When an isolated system of one neutral manganese atom and one neutral tin atom (lowest electronic state found, relative to the separate atoms) is calculated with scalar-relativistic ωB97M-V (remark: not checked against measurements), the interatomic potential at 0.3 Å is 7992.2 eV, the interatomic potential at 0.35 Å is 5387.9 eV, the interatomic potential at 0.4 Å is 3768.8 eV, the interatomic potential at 0.45 Å is 2725.8 eV, the interatomic potential at 0.5 Å is 2001.1 eV and the interatomic potential at 0.6 Å is 1072.5 eV. When an isolated system of one neutral zinc atom and one neutral palladium atom (lowest electronic state found, relative to the separate atoms) is calculated with scalar-relativistic LDA (remark: not checked against measurements), the interatomic potential at 0.7 Å is 611.8 eV, the interatomic potential at 0.8 Å is 366.5 eV, the interatomic potential at 0.9 Å is 228.0 eV, the interatomic potential at 1 Å is 143.6 eV, the interatomic potential at 1.1 Å is 90.57 eV and the interatomic potential at 1.2 Å is 56.70 eV. We ran scalar-relativistic PBE0 on an isolated system of one neutral fluorine atom and one neutral barium atom (lowest electronic state found, relative to the separate atoms) (remark: not checked against measurements) and found that its interatomic potential at 1.8 Å is -4.651 eV. When an isolated system of one neutral hydrogen atom and one neutral indium atom (lowest electronic state found, relative to the separate atoms) is calculated with scalar-relativistic r²SCAN (remark: not checked against measurements), the interatomic potential at 1.2 Å is 1.752 eV, the interatomic potential at 1.3 Å is -0.030 eV and the interatomic potential at 1.4 Å is -1.188 eV. We ran scalar-relativistic ωB97M-V on an isolated pair of neutral Ga and Zr atoms (lowest electronic state found, relative to the separate atoms) (remark: not checked against measurements) and found that its interatomic potential at 0.3 Å is 7957.1 eV, its interatomic potential at 0.35 Å is 5361.6 eV, its interatomic potential at 0.4 Å is 3724.0 eV, its interatomic potential at 0.45 Å is 2653.7 eV, its interatomic potential at 0.5 Å is 1953.8 eV and its interatomic potential at 0.6 Å is 1070.2 eV. We ran scalar-relativistic MP2 on an isolated system of one neutral manganese atom and one neutral arsenic atom (lowest electronic state found, relative to the separate atoms) (remark: not checked against measurements; less sure, as one determinant describes the pair poorly) and found that its interatomic potential at 1 Å is 105.6 eV, its interatomic potential at 1.1 Å is 66.66 eV and its interatomic potential at 1.2 Å is 42.88 eV. We ran scalar-relativistic ωB97M-V on an isolated pair of neutral Fe and Ru atoms (lowest electronic state found, relative to the separate atoms) (remark: not checked against measurements) and found that its interatomic potential at 1.2 Å is 34.63 eV, its interatomic potential at 1.3 Å is 19.34 eV, its interatomic potential at 1.4 Å is 10.58 eV, its interatomic potential at 1.5 Å is 5.789 eV, its interatomic potential at 1.6 Å is 3.139 eV and its interatomic potential at 1.8 Å is 0.400 eV. We ran scalar-relativistic r²SCAN on an isolated system of one neutral strontium atom and one neutral thallium atom (lowest electronic state found, relative to the separate atoms) (remark: not checked against measurements) and found that its interatomic potential at 0.8 Å is 703.3 eV, its interatomic potential at 0.9 Å is 434.0 eV and its interatomic potential at 1 Å is 274.6 eV. We ran scalar-relativistic ωB97M-V on an isolated pair of neutral Ca and Hf atoms (lowest electronic state found, relative to the separate atoms) (remark: not checked against measurements; lacks spin-orbit coupling, which matters here) and found that its interatomic potential at 1 Å is 142.7 eV, its interatomic potential at 1.1 Å is 93.35 eV, its interatomic potential at 1.2 Å is 61.97 eV, its interatomic potential at 1.3 Å is 41.76 eV, its interatomic potential at 1.4 Å is 28.38 eV and its interatomic potential at 1.5 Å is 19.40 eV. When an isolated pair of neutral N and Ir atoms (lowest electronic state found, relative to the separate atoms) is calculated with scalar-relativistic PBE0 (remark: not checked against measurements), the interatomic potential at 0.5 Å is 811.3 eV, the interatomic potential at 0.6 Å is 444.9 eV and the interatomic potential at 0.7 Å is 244.6 eV. We ran scalar-relativistic Hartree-Fock on an isolated pair of neutral S and V atoms (lowest electronic state found, relative to the separate atoms) (remark: not checked against measurements) and found that its interatomic potential at 1.1 Å is 46.53 eV, its interatomic potential at 1.2 Å is 31.05 eV, its interatomic potential at 1.3 Å is 20.72 eV, its interatomic potential at 1.4 Å is 13.24 eV, its interatomic potential at 1.5 Å is 8.071 eV and its interatomic potential at 1.6 Å is 4.338 eV. When an isolated pair of neutral Ar and Zn atoms (lowest electronic state found, relative to the separate atoms) is calculated with scalar-relativistic ωB97M-V (remark: not checked against measurements), the interatomic potential at 3 Å is 0.128 eV, the interatomic potential at 3.25 Å is 0.048 eV and the interatomic potential at 3.5 Å is 0.011 eV. We ran scalar-relativistic CCSD(T) on an isolated pair of neutral Li and Pd atoms (lowest electronic state found, relative to the separate atoms) (remark: not checked against measurements) and found that its interatomic potential at 0.8 Å is 62.11 eV, its interatomic potential at 0.9 Å is 37.73 eV, its interatomic potential at 1 Å is 22.80 eV, its interatomic potential at 1.1 Å is 13.72 eV, its interatomic potential at 1.2 Å is 8.192 eV and its interatomic potential at 1.3 Å is 4.788 eV. We ran scalar-relativistic MP2 on an isolated system of one neutral barium atom and one neutral tungsten atom (lowest electronic state found, relative to the separate atoms) (remark: not checked against measurements; lacks spin-orbit coupling, which matters here) and found that its interatomic potential at 1.2 Å is 133.9 eV, its interatomic potential at 1.3 Å is 87.33 eV, its interatomic potential at 1.4 Å is 56.99 eV, its interatomic potential at 1.5 Å is 36.71 eV, its interatomic potential at 1.6 Å is 22.92 eV and its interatomic potential at 1.8 Å is 7.985 eV. We ran scalar-relativistic CCSD(T) on an isolated system of one neutral sodium atom and one neutral vanadium atom (lowest electronic state found, relative to the separate atoms) (remark: not checked against measurements) and found that its interatomic potential at 1.6 Å is 4.696 eV. We ran scalar-relativistic Hartree-Fock on an isolated system of one neutral phosphorus atom and one neutral tantalum atom (lowest electronic state found, relative to the separate atoms) (remark: not checked against measurements; lacks spin-orbit coupling, which matters here) and found that its interatomic potential at 1.5 Å is 14.37 eV, its interatomic potential at 1.6 Å is 8.433 eV, its interatomic potential at 1.8 Å is 1.928 eV and its interatomic potential at 2 Å is -0.543 eV. We ran scalar-relativistic ωB97M-V on an isolated system of one neutral silicon atom and one neutral chlorine atom (lowest electronic state found, relative to the separate atoms) (remark: not checked against measurements) and found that its interatomic potential at 0.125 Å is 11901.2 eV, its interatomic potential at 0.15 Å is 8697.5 eV, its interatomic potential at 0.2 Å is 5034.6 eV, its interatomic potential at 0.25 Å is 3164.8 eV, its interatomic potential at 0.3 Å is 2140.5 eV and its interatomic potential at 0.35 Å is 1545.5 eV. When an isolated system of one neutral titanium atom and one neutral zinc atom (lowest electronic state found, relative to the separate atoms) is calculated with scalar-relativistic LDA (remark: not checked against measurements), the interatomic potential at 1.1 Å is 52.87 eV, the interatomic potential at 1.2 Å is 33.92 eV, the interatomic potential at 1.3 Å is 22.11 eV, the interatomic potential at 1.4 Å is 14.57 eV, the interatomic potential at 1.5 Å is 9.477 eV and the interatomic potential at 1.6 Å is 6.080 eV. When an isolated pair of neutral He and I atoms (lowest electronic state found, relative to the separate atoms) is calculated with scalar-relativistic CCSD(T) (remark: not checked against measurements), the interatomic potential at 0.8 Å is 62.76 eV, the interatomic potential at 0.9 Å is 40.25 eV, the interatomic potential at 1 Å is 26.55 eV, the interatomic potential at 1.1 Å is 18.08 eV, the interatomic potential at 1.2 Å is 12.63 eV and the interatomic potential at 1.3 Å is 8.987 eV. We ran scalar-relativistic Hartree-Fock on an isolated pair of neutral C and Cs atoms (lowest electronic state found, relative to the separate atoms) (remark: not checked against measurements) and found that its interatomic potential at 0.15 Å is 10733.4 eV, its interatomic potential at 0.2 Å is 6203.7 eV, its interatomic potential at 0.25 Å is 3843.4 eV, its interatomic potential at 0.3 Å is 2537.4 eV, its interatomic potential at 0.35 Å is 1773.2 eV and its interatomic potential at 0.4 Å is 1289.8 eV. We ran scalar-relativistic r²SCAN on an isolated pair of neutral S and Zn atoms (lowest electronic state found, relative to the separate atoms) (remark: not checked against measurements) and found that its interatomic potential at 0.5 Å is 931.9 eV, its interatomic potential at 0.6 Å is 520.5 eV, its interatomic potential at 0.7 Å is 287.8 eV, its interatomic potential at 0.8 Å is 166.0 eV, its interatomic potential at 0.9 Å is 100.6 eV and its interatomic potential at 1 Å is 63.16 eV. We ran scalar-relativistic MP2 on an isolated pair of neutral H and Hf atoms (lowest electronic state found, relative to the separate atoms) (remark: not checked against measurements) and found that its interatomic potential at 0.07 Å is 7911.9 eV, its interatomic potential at 0.1 Å is 4513.2 eV, its interatomic potential at 0.125 Å is 3098.0 eV, its interatomic potential at 0.15 Å is 2228.7 eV, its interatomic potential at 0.2 Å is 1246.0 eV and its interatomic potential at 0.25 Å is 752.7 eV. We ran scalar-relativistic LDA on an isolated pair of neutral Rb and Pt atoms (lowest electronic state found, relative to the separate atoms) (remark: not checked against measurements) and found that its interatomic potential at 0.35 Å is 9783.5 eV, its interatomic potential at 0.4 Å is 6738.3 eV, its interatomic potential at 0.45 Å is 4741.7 eV, its interatomic potential at 0.5 Å is 3363.4 eV, its interatomic potential at 0.6 Å is 1788.1 eV and its interatomic potential at 0.7 Å is 1030.3 eV. We ran scalar-relativistic r²SCAN on an isolated pair of neutral Se and Xe atoms (lowest electronic state found, relative to the separate atoms) (remark: not checked against measurements) and found that its interatomic potential at 0.7 Å is 909.6 eV, its interatomic potential at 0.8 Å is 554.3 eV, its interatomic potential at 0.9 Å is 346.8 eV, its interatomic potential at 1 Å is 225.9 eV, its interatomic potential at 1.1 Å is 151.9 eV and its interatomic potential at 1.2 Å is 103.9 eV. We ran scalar-relativistic CCSD(T) on an isolated system of one neutral manganese atom and one neutral tantalum atom (lowest electronic state found, relative to the separate atoms) (remark: not checked against measurements; lacks spin-orbit coupling, which matters here) and found that its interatomic potential at 1 Å is 118.6 eV, its interatomic potential at 1.5 Å is 4.089 eV and its interatomic potential at 1.6 Å is 1.319 eV. We ran scalar-relativistic ωB97M-V on an isolated pair of neutral S and Sr atoms (lowest electronic state found, relative to the separate atoms) (remark: not checked against measurements) and found that its interatomic potential at 0.2 Å is 11172.3 eV, its interatomic potential at 0.25 Å is 6847.4 eV, its interatomic potential at 0.3 Å is 4463.5 eV, its interatomic potential at 0.35 Å is 3079.7 eV, its interatomic potential at 0.4 Å is 2224.9 eV and its interatomic potential at 0.45 Å is 1633.0 eV. When an isolated pair of neutral Ne and Rh atoms (lowest electronic state found, relative to the separate atoms) is calculated with scalar-relativistic Hartree-Fock (remark: not checked against measurements), the interatomic potential at 1.1 Å is 47.80 eV, the interatomic potential at 1.2 Å is 31.20 eV, the interatomic potential at 1.3 Å is 20.40 eV, the interatomic potential at 1.4 Å is 13.43 eV, the interatomic potential at 1.5 Å is 8.968 eV and the interatomic potential at 1.6 Å is 6.004 eV. When a neutral V atom interacting with a second neutral V atom in vacuum (lowest electronic state found, relative to the separate atoms) is calculated with scalar-relativistic ωB97M-V (remark: not checked against measurements), the interatomic potential at 0.2 Å is 9955.3 eV, the interatomic potential at 0.25 Å is 6181.7 eV, the interatomic potential at 0.3 Å is 3978.3 eV, the interatomic potential at 0.35 Å is 2658.7 eV, the interatomic potential at 0.4 Å is 1851.9 eV and the interatomic potential at 0.45 Å is 1341.6 eV. We ran scalar-relativistic ωB97M-V on an isolated pair of neutral P and Ca atoms (lowest electronic state found, relative to the separate atoms) (remark: not checked against measurements) and found that its interatomic potential at 1.6 Å is 6.774 eV, its interatomic potential at 1.8 Å is 2.516 eV, its interatomic potential at 2 Å is 0.357 eV and its interatomic potential at 2.2 Å is -0.563 eV. When an isolated system of one neutral aluminum atom and one neutral hafnium atom (lowest electronic state found, relative to the separate atoms) is calculated with scalar-relativistic Hartree-Fock (remark: not checked against measurements; lacks spin-orbit coupling, which matters here), the interatomic potential at 1.5 Å is 16.43 eV, the interatomic potential at 1.6 Å is 11.53 eV, the interatomic potential at 1.8 Å is 5.846 eV, the interatomic potential at 2 Å is 2.506 eV, the interatomic potential at 2.2 Å is 0.674 eV and the interatomic potential at 2.4 Å is -0.339 eV. When an isolated pair of neutral C and Sc atoms (lowest electronic state found, relative to the separate atoms) is calculated with scalar-relativistic MP2 (remark: not checked against measurements), the interatomic potential at 0.35 Å is 828.6 eV, the interatomic potential at 0.4 Å is 597.6 eV, the interatomic potential at 0.45 Å is 446.0 eV, the interatomic potential at 0.5 Å is 339.8 eV, the interatomic potential at 0.6 Å is 197.2 eV and the interatomic potential at 0.7 Å is 110.8 eV. When an isolated pair of neutral Li and Kr atoms (lowest electronic state found, relative to the separate atoms) is calculated with scalar-relativistic r²SCAN (remark: not checked against measurements), the interatomic potential at 0.35 Å is 677.5 eV, the interatomic potential at 0.4 Å is 500.9 eV, the interatomic potential at 0.45 Å is 373.6 eV, the interatomic potential at 0.5 Å is 280.9 eV, the interatomic potential at 0.6 Å is 165.4 eV and the interatomic potential at 0.7 Å is 104.1 eV.